| Crystal | Space group | System | Method | Remark | Result | lab value |
|---|---|---|---|---|---|---|
| ScFeAl2 | P4/mmm | - | GGA-PBEsol | - | electronic density of states near the Fermi level (within about 0.4 eV) 0.931 states/eV per atom; degree of spin polarisation around E<sub>F</sub> 8.09 %; maximum spin magnetic moment on a single atom 0.244 μ_B | - |
| CoNi<sub>5</sub>(101) surface | P4/mmm, #123 | 11.9 Å film | HSE | doubtful: it includes the strain energy of another functional's geometry | surface energy per unit area 1.32 J m-2 | - |
| La<sub>3</sub>CrAl<sub>3</sub>Ge<sub>2</sub>(10-10) surface | P-62m, #189 | 6.2 Å film | r²SCAN | - | net spin moment 0.47 μ_B/atom | - |
| Ni2AgCuIn8 | P422 | - | r²SCAN | - | electronic density of states near the Fermi level (within about 0.4 eV) 0.424 states/eV per atom | - |
| RhPdNiAl | F-43m | (110) surface, 6.3 Å film | PBEsol+SOC | - | work function 4.94 eV | - |
| SrPtZn(11-20) surface | P-6m2, #187 | 4.3 Å film | GGA-PBEsol | doubtful | electronic density of states near the Fermi level (within about 0.2 eV) 0.380 states/eV per atom | - |
| K<sub>2</sub>SnBr<sub>4</sub>(100) surface | C2/m, #12 | 18.6 Å film | r²SCAN | - | surface energy per unit area 0.15 J m-2 | - |
| Ca<sub>4</sub>MgTe<sub>5</sub> | R-3m, #166 | - | LDA | - | CBM effective mass 0.38 m₀ | - |
| TiNi<sub>2</sub>Cu | P4/mmm, #123 | - | HSE12 | - | electronic density of states near the Fermi level (within about 0.2 eV) 0.235 states/eV per atom; ⟨v<sub>F</sub>⟩ 6.719 10⁵ m/s | - |
| Co2Zn2Ga | P4/mbm | - | PET-OMat-S (machine-learned potential) | - | bulk modulus K 127 GPa | - |
| CdI<sub>2</sub> | - | 2D form | rev-vdW-DF2 | - | valence band maximum below the vacuum level 6.51 eV | - |
| TaMo<sub>4</sub>S<sub>10</sub> | Cm, #8 | neutral vacancy on the S sublattice (site 6 of 10), 30-atom cell, from the pure elements | HSE06+D3(BJ) | doubtful: it includes the strain energy of another functional's geometry | formation energy 3.80 eV | - |
| Ga<sub>7</sub>P<sub>3</sub>AsSb<sub>3</sub> | Cm, #8 | neutral vacancy on the Ga sublattice (site 1 of 7), 42-atom cell, from the pure elements | GGA-PBEsol | doubtful | formation energy 1.42 eV | - |
| PdAu3Cu2Sn8 | Pm | - | HSE12s | - | electronic density of states near the Fermi level (within about 0.4 eV) 0.323 states/eV per atom | - |
| GeTe | R-3m, #166 | 2D form, 4 layers | r2SCAN+rVV10 | - | work function 4.09 eV | GeTe (R3m): work function = 4.8 eV (2e+20 carriers per cm³, p-type, from Al-Al2O3-GeTe junction, tunnelling) |
| pyrite-type PbO<sub>2</sub>(001) surface | - | 8.1 Å film | HSE | - | theoretical energy band gap 1.37 eV | bulk PbO2 (β, P42/mnm): optical gap = 1.7 eV |
| Ta<sub>3</sub>NbW<sub>2</sub>C<sub>3</sub> | P3m1, #156 | neutral vacancy on the W sublattice (site 1 of 2), 36-atom cell | GGA-PBEsol | - | electronic density of states near the Fermi level (within about 0.4 eV) 0.371 states/eV per atom | - |
| Nb6AlGa | Pm-3 | - | LAK | - | electronic density of states near the Fermi level (within about 0.4 eV) 1.203 states/eV per atom | - |
| Cu<sub>2</sub>Ru<sub>3</sub>O<sub>8</sub>(100) surface | C2/m, #12 | 4.7 Å film | PBEsol+SOC | - | theoretical energy band gap 0.00 eV | - |
| Ni<sub>3</sub>Cu<sub>2</sub>Al | P-3, #147 | neutral H interstitial, 36-atom cell, from the pure elements | r²SCAN | - | formation energy -0.45 eV | - |
| NbMoS<sub>2</sub>Se<sub>2</sub> | Cm, #8 | 2D form, 2 layers | rev-vdW-DF2 | - | electronic density of states near the Fermi level (within about 0.2 eV) 0.574 states/eV per atom | - |
| Au<sub>2</sub>Al(110) surface | Fm-3m, #225 | 8.5 Å film | HSE03 | doubtful | work function 4.65 eV | - |
| Hf<sub>3</sub>Fe<sub>2</sub>Ni | P4/mmm, #123 | Pt atom occupying a Ni lattice site, 1 in 4 | AM05 | doubtful: it includes the strain energy of another functional's geometry | substitution energy E<sub>sub</sub> -1.04 eV | - |
| ordered Zr<sub>0.5</sub>Ti<sub>0.5</sub>Se<sub>2</sub> | P2/m, #10 | Sc atom occupying a Zr lattice site, 1 in 4 | r2SCAN+rVV10 | doubtful: it includes the strain energy of another functional's geometry | substitution energy E<sub>sub</sub> 0.02 eV | - |
| ordered In<sub>0.8</sub>Ga<sub>0.2</sub>P<sub>0.4</sub>As<sub>0.6</sub> | C2, #5 | - | HISS | - | theoretical smallest valence-to-conduction band gap at the same k-point 1.244 eV; orientationally averaged effective hole mass (harmonic average) 0.165 m₀ | - |
| LiAl<sub>2</sub>Pt<sub>3</sub>Pd<sub>6</sub> | C2/m, #12 | - | PET-OMAD-S (machine-learned potential) | - | cell volume per atom 14.2 Å^3/atom | - |
| Y<sub>4</sub>ZnSe<sub>3</sub> | I4/mmm, #139 | neutral vacancy on the Zn sublattice, 32-atom cell, from the pure elements | vdW-DF | doubtful: it includes the strain energy of another functional's geometry | formation energy 1.63 eV | - |
| Cu<sub>2</sub>Ge | P4/nmm, #129 | neutral Ge self-interstitial, 24-atom cell, Cu-rich | r²SCAN | doubtful: the cell, or its vacuum, may be too small for this result | formation energy 1.08 eV | - |
| CaGaAl2 | Pnma | (001) surface, 11.3 Å film | TM | doubtful | electronic density of states near the Fermi level (within about 0.2 eV) 0.431 states/eV per atom | - |
| HgZn<sub>5</sub>Te<sub>6</sub> | P3m1, #156 | neutral Zn self-interstitial, 36-atom cell, from the pure elements | r²SCAN | doubtful: a label or description may not fit the structure that was computed | formation energy 1.00 eV | - |
| Zr<sub>5</sub>NiZn<sub>4</sub>(110) surface | P4/mmm, #123 | 9.2 Å film | BEEF-vdW | - | work function 4.10 eV | - |
| ordered GaP<sub>0.2</sub>As<sub>0.6</sub>Sb<sub>0.2</sub> | Cm, #8 | - | HSE | - | minimum atomic pair distance r<sub>min</sub> 2.371 angstrom | - |